Simulation summary

## V3Ta5N6 (space group C2/m, monoclinic)
DFT-PBEsol results
remark: without LO-TO splitting
highest zone-center phonon frequency: 670 cm-1

## Cs2NbO3F (space group I4mm)
DFT (LDA) results
formation energy: -3.0 eV/atom

## AgCuCdSiS4 (space group I-4)
evGW0@r2SCAN results
calculated band gap: 1.8 eV

## ordered Ta0.5Nb0.5W3 (space group P4/mmm, tetragonal), (001) biaxial strain, ε = +3%
r2SCAN-L results
remark: doubtful: the k-mesh, or the interpolation on it, may be too coarse
density of states within about 0.2 eV of the Fermi level: 0.402 states/eV per atom